DFT results

Formula; Space group; Case; Theory; Remark; Result
Hf3Pt2Au; P4/mmm; -; PET-OMat-S (machine-learned potential); -; ΔEf -0.81 eV atom⁻¹
scheelite-type SrMoO4; I41/a; -; PBEsol; -; largest normal-mode wavenumber at the simulation cell's Brillouin-zone center 881.4 cm^-1
HfNbInAl; P4mm; -; PBEsol; doubtful; "ωp ∥ c 3.723 eV; ρλ figure of merit for c-axis transport 23.35 10⁻¹⁶ Ω m²"
BeCu2SnSe4; I-42m; on the lattice of BeCu2SnS4; HSE06; -; calculated energy gap 0.96 eV